First-principles data

an isolated pair of neutral Co and Zr atoms, lowest electronic state found, the interaction energy over the bare nuclei's repulsion / scalar-relativistic r2SCAN (remark: not checked against measurements; r2SCAN's free Co atom has a configuration that isn't the lowest in CCSD(T); r2SCAN's free Zr atom has a configuration that isn't the lowest in CCSD(T)) / screening function (1.5 Å apart): 0.000256 / screening function (1.6 Å apart): -2.66e-05 / screening function (1.8 Å apart): -0.000286
an isolated pair of neutral Ni and Ba atoms, lowest electronic state found, the interaction energy over the bare nuclei's repulsion / scalar-relativistic r2SCAN (remark: not checked against measurements) / screening function (1.3 Å apart): 0.00189 / screening function (1.4 Å apart): 0.00120 / screening function (1.5 Å apart): 0.000713 / screening function (1.6 Å apart): 0.000375 / screening function (1.8 Å apart): -1.23e-05 / screening function (2 Å apart): -0.000181
pair of neutral Ar and Ag atoms in vacuum, lowest electronic state found, the interaction energy over the bare nuclei's repulsion / scalar-relativistic r2SCAN (remark: not checked against measurements) / screening function (1.2 Å apart): 0.00522 / screening function (1.3 Å apart): 0.00379 / screening function (1.4 Å apart): 0.00273 / screening function (1.5 Å apart): 0.00195 / screening function (1.6 Å apart): 0.00138 / screening function (1.8 Å apart): 0.000690
pair of neutral F and Nb atoms in vacuum, lowest electronic state found, the interaction energy over the bare nuclei's repulsion / scalar-relativistic r2SCAN (remark: not checked against measurements) / screening function (0.2 Å apart): 0.266 / screening function (0.25 Å apart): 0.209 / screening function (0.3 Å apart): 0.163 / screening function (0.35 Å apart): 0.130 / screening function (0.4 Å apart): 0.104 / screening function (0.45 Å apart): 0.0857
pair of neutral H and Nb atoms in vacuum, lowest electronic state found, the interaction energy over the bare nuclei's repulsion / scalar-relativistic r2SCAN (remark: not checked against measurements) / screening function (0.05 Å apart): 0.663 / screening function (0.07 Å apart): 0.582 / screening function (0.1 Å apart): 0.487 / screening function (0.125 Å apart): 0.423 / screening function (0.15 Å apart): 0.368 / screening function (0.2 Å apart): 0.285
an isolated pair of neutral Mn and Ni atoms, lowest electronic state found, the interaction energy over the bare nuclei's repulsion / scalar-relativistic r2SCAN (remark: not checked against measurements) / screening function (0.25 Å apart): 0.188 / screening function (0.3 Å apart): 0.145 / screening function (0.35 Å apart): 0.115 / screening function (0.4 Å apart): 0.0937 / screening function (0.45 Å apart): 0.0730 / screening function (0.5 Å apart): 0.0564
pair of neutral Cl and Mn atoms in vacuum, lowest electronic state found, the interaction energy over the bare nuclei's repulsion / scalar-relativistic r2SCAN (remark: not checked against measurements) / screening function (1.1 Å apart): 0.00749 / screening function (1.2 Å apart): 0.00518 / screening function (1.3 Å apart): 0.00341 / screening function (1.4 Å apart): 0.00207 / screening function (1.5 Å apart): 0.00107 / screening function (1.6 Å apart): 0.000323
pair of neutral Cd and Cs atoms in vacuum, lowest electronic state found, the interaction energy over the bare nuclei's repulsion / scalar-relativistic r2SCAN (remark: not checked against measurements) / screening function (0.8 Å apart): 0.0156 / screening function (0.9 Å apart): 0.0112 / screening function (1 Å apart): 0.00788 / screening function (1.1 Å apart): 0.00558 / screening function (1.2 Å apart): 0.00400 / screening function (1.3 Å apart): 0.00292
an isolated pair of neutral Na and In atoms, lowest electronic state found, the interaction energy over the bare nuclei's repulsion / scalar-relativistic r2SCAN (remark: not checked against measurements) / screening function (0.2 Å apart): 0.252 / screening function (0.25 Å apart): 0.194 / screening function (0.3 Å apart): 0.153 / screening function (0.35 Å apart): 0.125 / screening function (0.4 Å apart): 0.102 / screening function (0.45 Å apart): 0.0831
an isolated pair of neutral Si and I atoms, lowest electronic state found, the interaction energy over the bare nuclei's repulsion / scalar-relativistic r2SCAN (remark: not checked against measurements) / screening function (2 Å apart): -0.000239 / screening function (2.2 Å apart): -0.000595
pair of neutral F and Tl atoms in vacuum, lowest electronic state found, the interaction energy over the bare nuclei's repulsion / scalar-relativistic r2SCAN (remark: not checked against measurements; lacks spin-orbit coupling, which matters here) / screening function (1.5 Å apart): 0.000387 / screening function (1.6 Å apart): -0.000124 / screening function (1.8 Å apart): -0.000718
pair of neutral Cu and Rb atoms in vacuum, lowest electronic state found, the interaction energy over the bare nuclei's repulsion / scalar-relativistic r2SCAN (remark: not checked against measurements) / screening function (2 Å apart): 4.92e-05 / screening function (2.2 Å apart): -9.57e-05 / screening function (2.4 Å apart): -0.000193